Simulation summary

Formula	Space group	System	Functional	Remark	Result	expt.
BaSrAs2	P-62m, hexagonal	(11-20) facet, top layer a half layer of Sr, then 2 Sr, from the bulk band edges	r2SCAN+rVV10	-	electron affinity 2.09 eV	-
hexagonal TaSi2	-	(10-10) facet, top layer 2 Si, then Si	DFT (r2SCAN)	-	work function 4.47 eV	TaSi2 (P6222): work function = 4.71 eV (298 K)
Bi2GeTe4	R-3m, rhombohedral	bismuth vacancy defect (Vac_Bi)	hybrid DFT (HSE06)	further charges may be stable	transition level above valence band (+3/-3) 0.21 eV; transition level below conduction band (+3/-3) 0.80 eV	-
HfSiO4	I41/amd, tetragonal	defect pair of antisite silicon on the hafnium sublattice and an oxygen vacancy defect (Si_Hf–Vac_O)	DFT (r2SCAN)	-	binding energy (positive if they attract) (Si_Hf(0) + v_O(+2) → Si_Hf–v_O(+2)) 1.28 eV; binding energy (positive if they attract) (Si_Hf(0) + v_O(0) → Si_Hf–v_O(0)) 0.42 eV; binding energy (positive if they attract) (Si_Hf(-1) + v_O(0) → Si_Hf–v_O(-1)) 0.80 eV; binding energy (positive if they attract) (Si_Hf(-2) + v_O(0) → Si_Hf–v_O(-2)) 1.05 eV	-